Calculated properties

Crystal, System, Method, Remark, Result
unsupported 8-cation-layer ZrO2 (110) slab cleaved from the monoclinic P21/c phase, with 1 adsorbed HF per face in a 39 Å² surface unit cell, r2SCAN+rVV10, the same calculation in HSE06 missed its lab check; sensitive to the arrangement of H; the k-mesh can miss a band edge, ionisation energy from the bulk band edge (mean of both faces) 7.65 eV
a free-standing (010) film of 8 cation layers cut from polar orthorhombic (Pca21) Hf0.5Zr0.5O2, "polar axis c, Hf and Zr in alternate planes, with 2 H2O taken up on each face per 27 Å² cell", r2SCAN+rVV10, not checked against measurements; sensitive to the arrangement of H; the k-mesh can miss a band edge, ionisation energy I (mean of top and bottom faces) 7.01 eV; electron affinity χ (two-surface average) 2.42 eV; computed energy gap (counting any surface states) 4.59 eV
a free-standing (101) film of 8 cation layers cut from polar orthorhombic (Pca21) HfO2, "polar axis c, at +1.5% biaxial strain, with 1 × (OH⁻ added on the positive face and H⁺ added on the negative face) per 37 Å² cell", r2SCAN+rVV10, the same calculation in HSE06 missed its lab check; sensitive to the arrangement of H; the k-mesh can miss a band edge, ionisation energy from the bulk band edge (polarisation's positive face) 7.60 eV; E_vac − E_VBM(bulk) at the negative polar surface 5.96 eV